DFT results

Q: What does r²SCAN+rVV10 give for ordered HgSe0.8S0.2 (R3m)?
A: The heat of formation is -0.22 eV atom⁻¹.

Task: estimate the r²SCAN+rVV10 result for TiScAs (P4/nmm).
Answer: atomic volume 17.7 Å³ per atom

Task: estimate the r2SCAN result for TaHoCa2O6 (P2_1/c) (remark: 4f levels left out).
Answer: theoretical bandgap energy 4.61 eV

Q: What does r2SCAN give for a (20-3)-oriented SnGaInO5 surface (P2/m) (remark: may be polar)?
A: The γ_surf is 1.07 J m-2.

Task: estimate the OFR2 result for orthorhombic copper germanide.
Answer: magnetic moment per atom 0.00 Bohr magnetons per atom

Task: estimate the r2SCAN result for Ni6WTi (Pmm2).
Answer: transport spin polarization (negative if minority spins dominate) 0.00 %, smallest principal value of the plasma frequency tensor 2.68 eV, intraband plasma frequency maximised over crystal directions 3.66 eV, product of bulk resistivity and electron mean free path 13.5 10⁻¹⁶ Ω m², best-axis resistivity scaling figure of merit ρ0 × λ 10.7 10⁻¹⁶ Ω m² and (ρλ)_max (worst axis) 22.0 10⁻¹⁶ Ω m²

Q: What does PBEsol give for Sc2BiO2 (I4/mmm)?
A: The ωln is 5.1 meV, the London magnetic penetration depth of the defect-free crystal is 49 nm, the clean-limit coherence length is 1784 nm and the twice the first moment of the Eliashberg function α²F(ω) is 75 meV².

Q: What does r²SCAN+U give for V2In2O7 (I4_1md)?
A: The heat of formation is -2.16 eV atom⁻¹.